Computed values

formula, space group, system, method, result
Al8SbAs7, F-43m, "O-on-Sb substitution, an ordered alloy", DD-RSH-CAM, minimum O–Al interatomic distance in charge state +1 1.91 Å; displacement of O from the lattice site in charge state +1 0.56 Å; minimum O–Al interatomic distance in charge state 0 1.89 Å; displacement of O from the lattice site in charge state 0 0.68 Å; minimum O–Al interatomic distance in charge state -1 1.83 Å; displacement of O from the lattice site in charge state -1 0.85 Å
Ga7AlAs8, F-43m, "interstitial O atom, an ordered alloy", HSE06 hybrid DFT, minimum O–Al interatomic distance in charge state 0 1.70 Å; minimum O–Al interatomic distance in charge state -2 1.84 Å